With rev-vdW-DF2, we obtain for the reaction Al(N(CH3)2)2(Cp)* → Al(N(CH3)2)2* + (Cp)* on Al/Cu-terminated θ-CuAl2(101) (remark: the saddle has no imaginary mode on a rigid slab) an Al–C distance in the transition state, breaking bond of 3.31 Å, a q_ads(TS), net Bader charge of -0.74 e and a zero-point energy correction to the forward activation energy of -0.03 eV.